HfCa2P2Br2 (R-3m) by r2SCAN+rVV10 (remark: or more) => hole effective mass in the heaviest direction 50 m_e
CuFeS2 (P-4m2) by r2SCAN+rVV10 (remark: or more) => hole effective mass in the heaviest direction 50 m_e
GaPSeS3 (P21/c) by r2SCAN+rVV10 => hole effective mass in the heaviest direction 3.10 m_e, vertical energy spacing from the valence band edge to the next band below 0.27 eV, minimum energy separation to the next conduction band for states near the CBM 0.01 eV, minimum splitting between the top two valence bands near the VBM 0.12 eV, abs(Ec↑ − Ec↓) 0.00 eV, splitting between the spin-up and spin-down valence band maxima 0.00 eV
ZrK2O3 (Cmcm) by r2SCAN (remark: or more) => hole effective mass in the heaviest direction 50 m_e
AlGeSe (R-3m) by r2SCAN+rVV10 (remark: or more) => hole effective mass in the heaviest direction 50 m_e
GaAsO4 (I-4) by r2SCAN => hole effective mass in the heaviest direction 7.67 m_e, vertical energy spacing from the valence band edge to the next band below 0.25 eV, minimum vertical separation between the two lowest conduction bands near the CBM 4.36 eV, minimum splitting between the top two valence bands near the VBM 0.00 eV
Ga2CaS4 (Cccm) by r2SCAN => hole effective mass in the heaviest direction 1.30 m_e, vertical energy spacing from the valence band edge to the next band below 0.00 eV, minimum energy separation to the next conduction band for states near the CBM 0.69 eV, minimum splitting between the top two valence bands near the VBM 0.00 eV
FeAgSe2 (Pna21) by r2SCAN => hole effective mass in the heaviest direction 1.04 m_e, vertical energy spacing from the valence band edge to the next band below 0.67 eV, minimum energy separation to the next conduction band for states near the CBM 0.00 eV, minimum splitting between the top two valence bands near the VBM 0.52 eV
layered perovskite Ta2SrLi2O7 (I4/mmm) by a calculation of effective masses (r2SCAN on HSE06's structure, without spin-orbit coupling) => hole effective mass in the heaviest direction 4.45 m_e, vertical energy spacing from the valence band edge to the next band below 0.12 eV, minimum energy separation to the next conduction band for states near the CBM 0.10 eV, minimum splitting between the top two valence bands near the VBM 0.00 eV
InMgAgI6 (R3) by r2SCAN => hole effective mass in the heaviest direction 3.30 m_e, vertical energy spacing from the valence band edge to the next band below 0.29 eV, minimum energy separation to the next conduction band for states near the CBM 2.22 eV, minimum splitting between the top two valence bands near the VBM 0.00 eV, avg. in-plane mh* from r2SCAN 2.62 m_e
3R-FeAgO2 by r2SCAN => hole effective mass in the heaviest direction 1.80 m_e, vertical energy spacing from the valence band edge to the next band below 0.38 eV, minimum energy separation to the next conduction band for states near the CBM 0.10 eV, minimum splitting between the top two valence bands near the VBM 0.00 eV
ZnMn2As2 (P2/m) by r2SCAN => hole effective mass in the heaviest direction 5.14 m_e, vertical energy spacing from the valence band edge to the next band below 0.18 eV, minimum energy separation to the next conduction band for states near the CBM 0.00 eV, minimum splitting between the top two valence bands near the VBM 0.02 eV
Al2Bi2Cs2O7 (P-3m1) by a calculation of effective masses (r2SCAN on HSE06's structure, without spin-orbit coupling) (remark: or more) => hole effective mass in the heaviest direction 50 m_e
SnRbBr3 (R3c) by r2SCAN+rVV10 => hole effective mass in the heaviest direction 0.73 m_e, vertical energy spacing from the valence band edge to the next band below 1.40 eV, minimum energy separation to the next conduction band for states near the CBM 0.00 eV, minimum splitting between the top two valence bands near the VBM 1.23 eV, average effective mass of the heavier carrier 0.89 m_e
Zr2TiBr6 (Cm) by r2SCAN (remark: or more) => hole effective mass in the heaviest direction 50 m_e
HgZnGeSe4 (I-4) by r2SCAN+rVV10 => hole effective mass in the heaviest direction 0.63 m_e, vertical energy spacing from the valence band edge to the next band below 0.00 eV, minimum energy separation to the next conduction band for states near the CBM 1.96 eV, minimum splitting between the top two valence bands near the VBM 0.00 eV, largest effective mass of either carrier type along any direction 0.63 m_e
ScNaAs2O7 (C2) by r2SCAN => hole effective mass in the heaviest direction 6.05 m_e, vertical energy spacing from the valence band edge to the next band below 0.31 eV, minimum energy separation to the next conduction band for states near the CBM 1.09 eV, minimum splitting between the top two valence bands near the VBM 0.13 eV, abs(Ec↑ − Ec↓) 0.00 eV, splitting between the spin-up and spin-down valence band maxima 0.00 eV
VOBr2 (Immm) by r2SCAN+rVV10 => hole effective mass in the heaviest direction 5.91 m_e, vertical energy spacing from the valence band edge to the next band below 0.62 eV, minimum energy separation to the next conduction band for states near the CBM 0.05 eV, minimum splitting between the top two valence bands near the VBM 0.37 eV
ScZn2NaO4 (R3m) by a calculation of effective masses (r2SCAN on HSE06's structure, without spin-orbit coupling) (remark: or more) => hole effective mass in the heaviest direction 50 m_e
InPd2Zr2Sb (I-42d) by r2SCAN => hole effective mass in the heaviest direction 1.17 m_e, vertical energy spacing from the valence band edge to the next band below 0.00 eV, minimum energy separation to the next conduction band for states near the CBM 0.00 eV, minimum splitting between the top two valence bands near the VBM 0.00 eV, r2SCAN mean effective mass m* of the heavier carrier type 1.02 m_e, e–h directional contrast at the r²SCAN level 1.3
AuCuCl4 (C2/c) by r2SCAN => hole effective mass in the heaviest direction 11.09 m_e, hole density-of-states effective mass 3.71 m_e, vertical energy spacing from the valence band edge to the next band below 0.19 eV, minimum splitting between the top two valence bands near the VBM 0.09 eV
CaAs2O6 (P-31m) by r2SCAN => hole effective mass in the heaviest direction 8.32 m_e, vertical energy spacing from the valence band edge to the next band below 0.21 eV, minimum energy separation to the next conduction band for states near the CBM 1.64 eV, minimum splitting between the top two valence bands near the VBM 0.01 eV, abs(Ec↑ − Ec↓) 0.00 eV, splitting between the spin-up and spin-down valence band maxima 0.00 eV
TlGaB2O6 (R-3) by r2SCAN => hole effective mass in the heaviest direction 5.20 m_e, vertical energy spacing from the valence band edge to the next band below 0.52 eV, minimum vertical separation between the two lowest conduction bands near the CBM 4.33 eV, minimum splitting between the top two valence bands near the VBM 0.17 eV
HgAg2SiSe4 (Pc) by r2SCAN+rVV10 => hole effective mass in the heaviest direction 2.02 m_e, vertical energy spacing from the valence band edge to the next band below 0.11 eV, minimum energy separation to the next conduction band for states near the CBM 1.07 eV, minimum splitting between the top two valence bands near the VBM 0.02 eV